We ran r2SCAN+rVV10 on a C atom (in C2H6In; bonded to 3 H and In; one of 2 alike) of the adsorbed product of the step O-H* + InMe3 → O-InMe2* + CH4 on α-quartz SiO$_{2}$(10$\bar{1}$0) with 7.6 vicinal silanols per nm² (0.76 nm⁻² coverage) (remark: the product may have lower forms) and found that its bond length d(C-H) is 1.09 Å, its bond length d(C-In) is 2.14 Å and its vertical position with respect to the top non-H surface atom prior to adsorption is 2.1 Å. When a C atom (in C2H2; bonded to H and C, and to Cl of the surface) of reacted C2H2 (turned into C2H2Cl (with Cl from the slab, on Si)) on Cl/Si(100)-(2×1) (1 ML, one Cl per dimer atom) (0.85 nm⁻² coverage) is calculated with r2SCAN+rVV10 (remark: other products may be lower), the bond length d(C-H) is 1.08 Å, the r(C-C) is 1.33 Å, the distance from adsorbate C to the bonded surface Cl atom is 1.72 Å and the vertical position with respect to the top non-H surface atom prior to adsorption is 0.4 Å. We ran r2SCAN+rVV10 on a C atom (bonded to H, 2 C and Hf, and to W of the surface) of intact adsorbed HfCp(NMe2)3 on clean (110) surface of tungsten (0.88 nm⁻² coverage) (remark: partly dissociated, with a bond stretched by over 18%) and found that its bond length d(C-H) is 1.09 Å, its r(C-C) is 1.49 Å, its bond length d(C-Hf) is 2.88 Å, its distance from adsorbate C to the bonded surface W atom is 2.17 Å and its vertical position with respect to the top non-H surface atom prior to adsorption is 2.4 Å. When a C atom (bonded to H and 2 C; one of 4 alike) of intact adsorbed benzotriazole on ZrO$_{2}$($\bar{1}$11) (monoclinic, hydroxylated, bridging OH at 4.5 nm⁻²) (0.75 nm⁻² coverage) is calculated with r2SCAN+rVV10 (remark: at best metastable, as a reacted form is lower; a bond of the surface opens), the bond length d(C-H) is 1.08 Å, the shortest C–C bond length is 1.38 Å, the maximum C–C bond length is 1.40 Å and the vertical position with respect to the top non-H surface atom prior to adsorption is 4.4 Å. We ran r2SCAN+rVV10 on a C atom (in a molecule with no bond to the surface; bonded to H, O and 2 C) of intact adsorbed iPrOH on amorphous Si3N4 with 4.3 NH2 and 4.3 NH per nm² (coverage 0.86 per nm²) (remark: one small patch, and a learned potential made the glass; the surface is metastable, as it has a lower form) and found that its bond length d(C-H) is 1.10 Å, its bond length d(C-O) is 1.43 Å, its r(C-C) is 1.52 Å and its vertical position with respect to the top non-H surface atom prior to adsorption is 1.1 Å. When a C atom (bonded to H and 2 C, and to C of the surface) of intact adsorbed aniline on bare 4H-SiC(11-20) (coverage 0.93 per nm²) is calculated with r2SCAN+rVV10, the bond length d(C-H) is 1.09 Å, the shortest C–C bond length is 1.57 Å, the maximum C–C bond length is 1.59 Å, the bond distance r(C–C) to the surface is 1.64 Å and the vertical position with respect to the top non-H surface atom prior to adsorption is 1.2 Å.